DFT results

compound, space group, system, functional, remark, result, observed
SnSiO4, Pc, "Al substituting for Si, 1 in 4", DFT-LDA, -, net spin moment of the cell 1 μB; largest spin moment on one atom 0.372 μB, -
Cd3SSeTe, #8, -, HSE, -, computed smallest direct gap 1.304 eV, -
Cd3S2Se (11-20), #164, film 7.7 angstroms in thickness, r2SCAN+D4, -, electron affinity 4.74 eV, -
L12 FePd3, -, -, LDA (VWN), -, computed band gap 0.00 eV, "band gap = 0 eV (a metal, no gap)"
SnGe2, #156, -, r2SCAN+rVV10, -, density of states within about 0.4 eV of the Fermi level 0.057 states/eV per atom, -
ScB5N6, #38, -, PBE+D3(BJ), -, density 2.697 g/cm³; mean distance to the nearest neighbour 1.508 Å; mean distance from Sc to its 3 nearest neighbours 1.952 Å, -
Ga2IrLi, #139, biaxially strained by +1.5% in the (001) plane, SCAN, -, density of states within about 0.4 eV of the Fermi level 0.364 states/eV per atom, -
PbAu4SiP4, #38, -, PET-MAD-S 1.6 (machine-learned potential), doubtful: the cell and its end members may not have kept one structure, energy of mixing from Au2PbP2 and Au2SiP2 in the Cmcm structure -22.20 meV/atom, -
Mg2Li, #194, -, GGA-PBE, -, volume 21.7 Å³/atom, -
Bi3Ga2In, #156, -, GGA-PBEsol, -, density of states within about 0.4 eV of the Fermi level 0.156 states/eV per atom, -
Ca6SnGeO2, Fm-3m, "neutral Sn interstitial, 30-atom cell, from the pure elements", GGA-PBEsol, -, formation energy 2.30 eV, -
HgCdSSe, #160, "S(Se)^0 center, 28-atom simulation cell", r²SCAN, -, mean outward shift of the defect site's first shell of neighbours -0.086 Å; largest shift of a host atom 0.088 Å, -
3R-MoS2, -, "free-standing 2D crystal, 3L", r²SCAN, doubtful, electron affinity 4.40 eV, MoS2 (P63/mmc): electron affinity = 4 eV
NbTaLi2O6 (11-20), #148, film 5.2 angstroms in thickness, PBE0@PBE, -, computed smallest direct gap 6.056 eV, -
RuIr, P-6m2, "neutral H interstitial, 36-atom cell, Ir-rich", GGA-PBEsol, -, formation energy 0.58 eV, -
MoSSe, #164, "free-standing 2D crystal, 2L", HSE, -, electron affinity 4.43 eV, -